First-principles data

[r²SCAN] CaCd3F8 in #221: ΔH_f = -2.9 eV/atom
[r2SCAN+rVV10] BiGa2Ir4Nb4Sb in #82: direction-averaged hole mass m_h (harmonic mean) = 0.454 m0
[r2SCAN+SOC] CaIn2La4N2Sr in #139, uniaxial strain ∥ [110]: +3.6%, transverse dimensions constant: electronic density of states near the Fermi level (within about 0.2 eV) = 0.367 states/eV per atom, E_strain = 11.95 meV per atom, uniaxial stress σ (positive in tension) = 3.790 GPa
[r²SCAN] Sc2CoPd in P4/mmm (remark: doubtful; without LO-TO splitting): highest phonon wavenumber at q = 0 (without LO–TO splitting) = 278 1/cm
[HSE] As2Sn2Te5 in #8: theoretical bandgap = 0.0 eV
[HSE] Ga2Al2BP5 in R3m, on the lattice of Ga2Al2BAs5: theoretical bandgap = 1.3 eV
[MACE-MPA-0 (machine-learned potential)] CoGeMn2 in #216, +1.5% shear, axes [110] and [001]: minimum optical phonon frequency ω_min at the Γ point (imaginary modes negative) = 201.5 1/cm
[B3LYP] Ge3SeTe2 in #15: theoretical direct gap E_g,dir = 0.889 eV
[r²SCAN] Ra2Be4AsP3 in Amm2: direction-averaged hole mass m_h (harmonic mean) = 0.254 m0, highest Γ-point phonon frequency of the simulation cell = 557.8 1/cm, RaBe2P2–RaBe2As2 mixing energy (I4/mmm endmembers as reference) = 1.962 meV per atom
[vdW-DF3-opt1] L12 Ir3Ti in #221, +2% equibiaxial strain in (111) (remark: without LO-TO splitting): highest phonon wavenumber at q = 0 (without LO–TO splitting) = 210 1/cm
[GGA-PBEsol] AlIr2Zn in #225: electronic density of states near the Fermi level (within about 0.2 eV) = 0.255 states/eV per atom, mean Fermi velocity ⟨v_F⟩ = 9.389 10⁵ m/s, isotropically averaged Drude plasma energy = 6.881 eV, direction-averaged resistivity scaling figure of merit (ρ_0λ) = 10.62 10⁻¹⁶ Ω m²
[r2SCAN+D3(BJ)] NbS6Sn2 in #148 (remark: without LO-TO splitting): highest phonon wavenumber at q = 0 (without LO–TO splitting) = 343 1/cm
[OFR2] Ti6BAs2 in P-62m: volume = 15 Å³ per atom
[r²SCAN] Cd2OSe in #115: D_calc = 6.087 g/cm3, average nearest-neighbor distance = 2.346 Å, average nearest-neighbor distance around Se (CN = 4) = 2.618 Å, average nearest-neighbor distance around O (CN = 4) = 2.255 Å
[HSE] Cu5Ti in #65 (remark: without LO-TO splitting): highest phonon wavenumber at q = 0 (without LO–TO splitting) = 244 1/cm
[PBEsol+SOC] Mg5O6V in #12: CBM effective mass = 0.35 m0
[HSE] Al3CuNiPt in #156: B_0 = 164 GPa
[PBEsol+D4] MgCdAl4O8 in F-43m (remark: doubtful): direction-averaged hole mass m_h (harmonic mean) = 1.076 m0
[PET-OMat-S (machine-learned potential)] BaAl2As2 in R-3m: volume = 27 Å³ per atom
[PET-OMAD-S (machine-learned potential)] BaMgTe2 in R-3m: ΔH_f = -1.2 eV/atom
[LDA] Pt3Ag2 in P-3m1: volume = 15 Å³ per atom
[GGA-PBEsol] Sc2InTe2S2 in C2/m: ΔH_f = -1.2 eV/atom
[r²SCAN] Zn3PdAg in C2/c, at 5 GPa: volume = 14 Å³ per atom
[r²SCAN] Al2Ca2O5 in #69: CBM effective mass = 0.47 m0